Calculated properties

Cu_{Mg} in MgSSe3Zn3 [Cm] (1 in 4) was studied in AM05 (remark: doubtful: it includes the strain energy of another functional's geometry), where its substitution energy equals 3.06 eV. Ag substituting for Ta in double perovskite Sr2AlTaO6 [Fm-3m] (1 in 4) was studied in MACE-MPA-0 (machine-learned potential), where its substitution energy equals 13.37 eV. Se_{Sb} (site 4 of 4) in Al3As4In5Sb4 [R3m] (1 in 12) was studied in DFT-HSE06 (remark: doubtful: it includes the strain energy of another functional's geometry), where its substitution energy equals 0.03 eV. Within rev-vdW-DF2, Se substituting for S (site 2 of 3) in Sr2Hf3S8 [C2/m] (1 in 16) (remark: doubtful: it includes the strain energy of another functional's geometry) is found to have a substitution energy of 0.59 eV. Within rev-vdW-DF2, Sb substituting for Nb in NbMoSe2Te2 [P-6m2] (1 in 4) is found to have a substitution energy of 3.27 eV. Ba_{Ca} in AsCaNNi [P4/nmm] (1 in 8) was studied in PET-OMAD-S (machine-learned potential), where its substitution energy equals 0.98 eV. Within SevenNet-0 (machine-learned potential), Li_{Cu} in CuRh2Zr [Fm-3m] (1 in 8) is found to have a substitution energy of -0.41 eV. Pb_{In} in Br3InSn [R3c] (1 in 6) was studied in MACE-MPA-0 (machine-learned potential), where its substitution energy equals 0.01 eV.